Simulation summary

* (100) silicon substrate, originally bare with buckled dimers in a p(2×2) pattern, that has taken up 5.1 × 10¹⁴ HCl/cm², recoil ejection of H from the surface, outward normal impulse on the hydrogen atom, bound to 1 surface silicon atom and recessed 0.81 Å from the highest atom, recoil energy 3.906 eV, one trajectory in a 1.18 nm² cell at 0 K: r²SCAN molecular dynamics kinetic energy of the H along the normal (at 2.05 fs) 2.97 eV, kinetic energy of the H along the normal (at 4.59 fs) 1.48 eV, kinetic energy of the H along the normal (at 8.18 fs) 0.56 eV, kinetic energy of the H along the normal (at 14.9 fs) 0.14 eV, kinetic energy of the H along the normal (at 49.8 fs) 0.00 eV, kinetic energy of the H along the normal (at 73.58 fs) 0.09 eV